Calculated properties

Q: What does ωB97M-V/SMD//B3LYP-D4 give for aqueous-phase scission of the tantalum–oxygen bond in TaO(OH)2-OTaO(OH)2 (a molecular model for Ta2O5) by the F⁻ ion (2 further explicit waters, etchant at 1 mol/L, a path on which the metal first binds the new group) (remark: this method missed its lab check; rough, as its top isn't a saddle; the metal has fewer neighbors than in many solids, so may react far more easily than its film; the metal may hold too few waters; ωB97M-V's barriers on metals are below measured ones; forms with a further bridge, which can be much lower, were left out)?
A: The ΔG‡(25 °C, largest rise from reactants or any earlier minimum) is 43.3 kJ mol⁻¹ and the log10 k (Eyring, per bond, k in s⁻¹, 25 °C, 1 M etchant) is 5.2.

Q: What does r2SCAN on HSE06 geometries give for a H(i)-Nb(Zr) pair in monoclinic ZrO2 (P21/c) (charge -1, spin 1/2, about C1 symmetry, nucleus: Zr with 7 O at 2.07 to 2.27 Å, 3.53 Å from the atom with the most spin) (remark: not checked against measurements)?
A: The quadrupole interaction constant eQV_zz/h for zirconium-91 is -19.0 MHz.

Q: What does DFT-PBEsol give for the band of the C-C stretch of CH3 bonded to C (mixed with the rock of CH3 bonded to C; the 3rd highest in wavenumber of 3 such; one mode per cell) at the reacting site after the step O-H* + Hf(NEtMe)4 → O-Hf(NEtMe)3* + HNEtMe on Ge(100)-(2×1), with one OH and one H on each dimer, and every OH on the same side of the row (1.3 nm² cell) (remark: the product may have lower forms)?
A: The harmonic vibrational frequency is 883 cm-1.

Q: What does r2SCAN+rVV10//rev-vdW-DF2 give for the reaction Al(iPr-amd)Cl2* → Al(iPr-amd)Cl* + Cl* on Al/Cu-terminated θ-CuAl2(101) (iPr-amd: N,N'-diisopropylacetamidinate) (remark: the same calculation in rev-vdW-DF2 missed its lab check)?
A: The intrinsic activation energy of the surface step, from the adsorbed reactant is 0.07 eV and the Ea,app (from the gas-phase reactant) is -1.29 eV.

Q: What does rev-vdW-DF2 give for solid Gd(thd)3(bipy) (molecular crystal, space group P-1, 2 formula units per primitive cell, hypothetical packing copied from the Dy analogue) (remark: this method missed its lab check on differences between like compounds; melting and decomposition are ignored; this method overstates metal-organics' vapor pressures, on average over tenfold; this functional's sublimation energies depend on the pseudopotentials)?
A: The log10 of the vapor pressure in Pa at 25 °C is -12.7, the log10 of the vapor pressure in Pa at 200 °C is 0.4, the log10 of the vapor pressure in Pa at 250 °C is 2.6, the log10 of the vapor pressure in Pa at 300 °C is 4.3 and the temperature at which the vapour pressure of the solid reaches 1 Torr is 512 K.

Task: estimate the r2SCAN+rVV10 result for a lone gold adatom at a close-packed Au(100) step (remark: this method missed its lab check on barriers).
Answer: energy barrier for adatom hops across the upper terrace 0.669 eV, Ea for hopping along the step foot 0.442 eV, barrier for adatom descent by rolling over the step edge, from the upper-edge site 0.817 eV, Ehrlich-Schwoebel (ES) barrier, hopping mechanism, as descent saddle minus terrace saddle 0.128 eV, exchange barrier for interlayer transport down the step, measured from the upper-edge site 0.535 eV and additional step-edge barrier for exchange descent, taken as descent saddle energy minus terrace saddle energy -0.154 eV

Task: estimate the DFT-r2SCAN result for Fe(i) migration in zircon-type HfSiO4 (path: the lowest for long-range travel along one line, charge +3) (remark: the supercell may bias an open shell's anisotropy; not checked against measurements).
Answer: migration energy Em at ΔV/V0 = -1.5% (hydrostatic) 0.349 eV, migration energy Em at ΔV/V0 = +1.5% (hydrostatic) 0.311 eV, migration barrier Em (ε_biaxial = -2%, (001) plane) 0.432 eV, migration barrier Em (ε_biaxial = +2%, (001) plane) 0.232 eV, migration energy at -1% strain under uniaxial stress along [100], most favorable orientation 0.409 eV and migration energy at +1% strain under uniaxial stress along [100], most favorable orientation 0.361 eV

Task: estimate the DFT-r2SCAN result for a free-standing 1.13 nm thick (110) film of ZrN (Fm-3m) (7 atomic layers, 300 K, current along [001]) (remark: not checked against measurements; magnetic here, unlike the bulk, perhaps spuriously).
Answer: conductance per unit width in the ballistic limit 11.9 G₀/nm, Sharvin conductance per unit area 0.810 ×10¹⁵ S/m², ballistic conductance per unit area relative to bulk 0.771, conductivity relative to bulk at the same constant relaxation time 0.582 and ratio of majority-spin to total ballistic conductance 51 %

Task: estimate the DFT-PBEsol result for the band of the C-C stretch of CH3 bonded to C (mixed with the N-C stretch of CH2 bonded to C and N; N-C stretch of CH3 bonded to N; the 2nd highest in wavenumber of 3 such; one mode per cell) at the reacting site after the step Hf(NEtMe)4 → Hf(NEtMe)3* + NEtMe* on adsorbate-free Si(100) with tilted dimers in a p(2×2) arrangement (1.2 nm² cell) (remark: the product may have lower forms).
Answer: harmonic vibrational frequency 990 cm-1

Task: estimate the r2SCAN+rVV10 result for O3 adsorbed on the bare a-HfO2 surface (a = amorphous) (coverage 0.84 per nm², intact) (remark: one small patch, and a learned potential made the glass).
Answer: shortest interfacial O-Hf bond, adsorbate O to substrate Hf 2.03 Å, min d(O–O) (adsorbate–substrate) 1.69 Å and largest O-O bond length change upon adsorption 0.221 Å

Q: What does DFT-PBEsol give for RuSi (Pm-3m) (in biaxial tension in (100), equal strains in the plane, free along its normal)?
A: The average in-plane true stress at 0.8% biaxial strain is 4.62 GPa, the average in-plane true stress at 2% biaxial strain is 11.1 GPa, the average in-plane true stress at 4% biaxial strain is 20.5 GPa and the average in-plane true stress at 6% biaxial strain is 28.2 GPa.

Task: estimate the PBEsol on r2SCAN geometries result for H on O's site (1.8 Å into the monoclinic HfO2(010) from the electrode's outer plane; nearest its centre are H at 0.0 Å, Mo at 1.8 Å and Hf at 2.0 Å) in a stack of monoclinic HfO2(010) with molybdenum(110) top and bottom electrodes (remark: atoms' shifts narrowly missed their lab check; one small model of the interface; atoms move off their sites).
Answer: defect-induced initial-state Mo 3d CLS of a single atom at 1.8 Å from the centre of the defect 0.10 eV, defect-induced initial-state Hf 4f CLS of a single atom at 2.0 Å from the centre of the defect -0.08 eV, defect-induced initial-state Hf 4f CLS of a single atom at 2.1 Å from the centre of the defect -0.12 eV, defect-induced initial-state O 1s CLS of a single atom at 2.4 Å from the centre of the defect -0.11 eV, defect-induced initial-state O 1s CLS of a single atom at 2.5 Å from the centre of the defect -0.09 eV and defect-induced initial-state O 1s CLS of a single atom at 2.8 Å from the centre of the defect 0.02 eV

Task: estimate the rev-vdW-DF2 with spin-orbit coupling result for a heterostructure of monolayer ZrS2 on polar monolayer CuInP2Se6 (√3×√3 on 1×1 cells, rotated by 30°, the polar layer strained to fit, the polar layer's dipole towards ZrS2, which lies on its side with the Cu) (remark: not checked against measurements; rough, as the gap is nearly or fully closed).
Answer: Ev(ZrS2) − Ev(polar layer) -1.001 eV, vacuum-aligned VBM of ZrS2 (vacuum taken below the polar layer) -6.693 eV, ΔEC (ZrS2 − polar layer) -0.867 eV and ZrS2 CBM referenced to the vacuum level on the polar-layer side -5.611 eV

Task: estimate the DFT-PBEsol result for the band of the rock of CH3 bonded to Si (mixed with the antisymmetric Si-C stretch of CH3 bonded to Si; motion of the slab's own bonds; the 2nd highest in wavenumber of 3 such; 6 modes per cell) at the reacting site after the step O-H* + SiMe3(NMe2) → O-SiMe3* + HNMe2 on α-cristobalite SiO2(101) with a trimethylsiloxy grafting density of 2.4 nm⁻² and 2.4 OH groups per nm² (1.6 nm² cell) (remark: not checked against measurements; one of several forms of this termination; the product may have lower forms; less sure, as it couples to atoms that were held; rough, from few k-points).
Answer: IR intensity per cell summed over both in-plane directions 500 km/mol

Task: estimate the DFT-PBEsol result for beryllium solute at the Σ5 (310)[001] coincidence-site-lattice symmetric tilt boundary in bcc molybdenum (one solute atom per 0.78 nm²) (remark: only its sign in r2SCAN was checked against measurements).
Answer: free-surface minus interface segregation energy per solute atom (Rice-Wang, negative = embrittling), with the most stable site on either fracture surface -0.33 eV

Q: What does PBEsol ΔSCF on r2SCAN+rVV10 geometries give for a Cl atom (in Cl4Ta; bonded to Ta, and to Al of the surface; one of 2 alike) of the adsorbed product of the step TaCl5 → TaCl4* + Cl* on uncovered (111) face of aluminum (coverage 0.91 per nm²) (remark: its lab check passed, but had no case like this; the product may have lower forms)?
A: The EB(Cl 2p3/2) (EF = 0, calibrated to one experimental line) is 199.15 eV.

Task: estimate the one-shot HSE06 on r2SCAN+rVV10 orbitals and geometries result for a free-standing (110) film of 8 cation layers cut from monoclinic (P21/c) Hf0.5Zr0.5O2 (Hf and Zr in alternate planes, with 3 × (O added as a peroxide) on each face per 38 Å² cell) (remark: not checked against measurements).
Answer: specific surface energy (mean of both faces, relative to the crystal and free O2 at 0 K) 2.32 J m⁻², energy above the monoclinic bulk (space group P21/c), with O2 referenced to the free molecule at 0 K 692.5 meV per cation, E(parent bulk) − E(monoclinic P21/c bulk) 0.1 meV per cation, surface peroxide formation energy E_f per extra O atom (bare slab reference, O2 reservoir, negative if favorable) 0.699 eV and IP − IP_bare (each from the bulk valence band edge and averaged over both faces) 2.05 eV

Q: What does DFT-HSE06 give for Au on Sn's site in rutile SnO2 (P42/mnm) (charge -1, spin 1, about D2h symmetry, nucleus: Sn with 6 O at 2.02 to 2.07 Å, 3.72 Å from the atom with the most spin, mean of 4 alike) (remark: the ground state is unsure)?
A: The atomic spin population (Voronoi partitioning) is 0.003 electrons, the net s-electron spin within the atom's projector augmented-wave sphere is 0.001 electrons, the p-orbital spin population in the atom's PAW sphere is 0.001 electrons, the integrated d spin density inside the atomic PAW sphere is 0.002 electrons and the f-electron spin density integrated over the atomic PAW sphere is 0.001 electrons.

Q: What does r2SCAN+rVV10 give for a surface O atom (bonded to 3 La, and to Mo of the adsorbate; 0.3 Å below the adsorbate-free surface's top heavy atom) beside intact adsorbed MoF6 on hydroxylated (0001) slab of hexagonal La2O3 (OH coverage: 10.0 nm⁻²) (coverage 0.83 per nm²) (remark: one of several forms of this termination; the surface is metastable, as it has a lower form; a bond of the surface opens)?
A: The length of the shortest oxygen–lanthanum bond is 2.70 Å, the maximum bond distance r_max(O–La) is 3.05 Å and the O–Mo bond length to the adsorbate is 1.76 Å.

Q: What does transition-state theory on r2SCAN+rVV10 give for the reaction Se-Se + H2O → Se-OH + H-Se of one molecule with one Se-Se bond in amorphous As2Se3 (at one 2.37 Å bond picked as typical, with the attacked Se bonded to 1 Se and 1 As, and the leaving Se to 1 Se and 1 As at an angle of 101° to the bond) (remark: not checked against measurements; a learned potential made the glass; may be several orders of magnitude too high; no tunnelling or back reaction)?
A: The lg k at 25 °C (rate constant k in s⁻¹, reactant molecule already beside the bond) is -14.7 and the reaction rate per bond at 25 °C in equilibrium with a gas reservoir at 1 bar (log10 of the value in s⁻¹) is -17.9.

Q: What does HSE06 at r2SCAN's lattice give for a C(i)-As(C) pair in C (Fd-3m) (charge -1, Cs symmetry, local vibrational mode: the 3rd highest of 5 found about its light atoms, mostly of atoms other than the defect's C) (remark: the defect has a further local mode, which wasn't calculated)?
A: The harmonic frequency is 1482 cm-1.

Q: What does optB86b-vdW on r2SCAN geometries give for Mo migration by the vacancy mechanism in Ni2Si (Pnma) (on Ni's site, paired with a vacancy of Ni, axes b < a < c) (remark: not checked against measurements)?
A: The Eb(solute–vacancy), with Eb > 0 for attraction is 0.14 eV.

Q: What does HSE06 ΔSCF on r2SCAN geometries give for Zn(Ti) in anatase TiO2 (I41/amd) (charge 0, atom: Zn with 5 O at 1.94 to 2.15 Å, part of the defect) (remark: such values missed their lab check, which had only other elements; metastable, as the same atoms form a lower defect)?
A: The Zn 2p BE shift referenced to the zinc-on-titanium defect with charge -2 is 0.50 eV.

Task: estimate the HSE06 on r2SCAN+rVV10 geometries result for zinc blende AlN co-doped with 4.17% Ca and 4.17% Ge on the cation sites (stress-free, one quasi-random Al44Ca2Ge2N48 cell) (remark: this method missed its lab check).
Answer: calculated bandgap energy (counting any defect levels) 3.29 eV

Task: estimate the DFT-r2SCAN result for the Mo-doped Σ3 (112)[1-10] symmetric tilt grain boundary of fcc Rh (substituting for Rh, 1.41 solute atoms per nm²) (remark: the solute's site lies off the boundary plane).
Answer: minimum Mo-Rh internuclear distance 2.56 Å, q_Bader(Mo solute) 1.07 e and GB expansion along the plane normal, referenced to the clean GB 0.01 Å

Q: What does DFT-r2SCAN give for a Ga atom (bonded to 4 O; 3.28 Å from the defect) at an O vacancy holding one H (charge -1; as H on metal; the missing O was bonded to 1 In, 1 Ga and 1 Zn; nearest metals Zn at 1.7 Å, In at 2.0 Å, Ga at 2.6 Å, Ga at 3.4 Å and Ga at 3.6 Å) in amorphous InGaZnO4 quenched at 3 K/ps (remark: such values missed their lab check; a learned potential made the glass; metals trap two of the electrons, and in HSE06 such forms are almost never as stable as charge +1)?
A: The C_Q(⁷¹Ga) is 12.8 MHz and the EFG asymmetry parameter η is 0.58.

Q: What does DFT-r2SCAN give for a pair made of vanadium substituting for silicon and magnesium substituting for silicon in 4H-SiC (P63mc) (4H polytype, charge 0, Cs symmetry, atom: the defect's Mg, with 4 C as neighbours) (remark: a nearby empty level may soften the modes too much)?
A: The highest single-atom vibrational wavenumber with all other atoms frozen is 391 cm-1, the Einstein wavenumber along the intermediate principal axis (all other atoms fixed) is 349 cm-1 and the single-atom vibrational frequency in the softest direction with all other atoms frozen is 332 cm-1.

Task: estimate the r2SCAN+rVV10 result for a gain peak (mostly the C-O stretch of CO bonded to three Ir) in the infrared difference spectrum (after less before, reacting groups only, field normal to the surface, 20 cm-1 line width) of the step CoCp(CO)2 → Co(C5H5)(CO)* + CO* on uncovered (111) face of iridium (1.0 nm² cell) (remark: such values missed their lab check in r2SCAN+rVV10; the product may have lower forms).
Answer: harmonic vibrational frequency 1726 cm-1

Task: estimate the DFT-r2SCAN result for a Ga atom (bonded to 4 O; to 5 O without the defect; 2.50 Å from the defect) at an O vacancy holding two H (charge +2; as one H on metal and a hydroxyl; the missing O was bonded to 2 In, 1 Ga and 1 Zn; nearest metals Zn at 2.0 Å, In at 2.2 Å, In at 2.3 Å, Ga at 2.5 Å and In at 3.4 Å) in amorphous InGaZnO_x (In/Ga/Zn molar ratio 1/2/1) (remark: such values missed their lab check; a learned potential made the glass).
Answer: C_Q(⁷¹Ga) 13.5 MHz and EFG asymmetry parameter η 0.40

Q: What does optB88-vdW//rev-vdW-DF2 give for the reaction CH3OH* → CH3* + OH* on Ru(10-15) precovered with 2.2 tmm per nm² (1.35 nm² cell, tmm: trimethylenemethane) (remark: the same calculation in rev-vdW-DF2 missed its lab check on clean surfaces' barriers; the layer has a lower arrangement that the search missed; counts from the reactant's rearranged layer; the search may have missed a lower arrangement of the layer)?
A: The Ea,app (from the gas-phase reactant) is 0.58 eV and the coverage-induced shift of the transition-state energy from its clean-surface value, both relative to the gas phase is 0.41 eV.

Q: What does HISS give for substitutional W on the Ga site plus added H near the a-SiO2/a-InGaZnO4 heterointerface (interface model 2) (1.8 Å into the amorphous InGaZnO4 from interface 1) (remark: one site in one model; shallow levels aren't counted; the passivant doesn't stay bonded at the defect; includes a wider rearrangement of the stack)?
A: The lowest-formation-energy charge state with the Fermi level at the valence band edge of amorphous InGaZnO4 is 4 e and the q at EF = E_CBM of amorphous InGaZnO4 is 1 e.

Q: What does DFT-r2SCAN give for Y-doped InP (F-43m, 6.1×10²⁰ cm⁻³, 3.12% of In sites substituted) (periodic array of neutral dopants, at the undoped r2SCAN+rVV10 lattice, no spin-orbit coupling) (remark: the same calculation in HSE06 missed its lab check)?
A: The calculated doping-induced band gap change between the host-like band edges is 0.115 eV.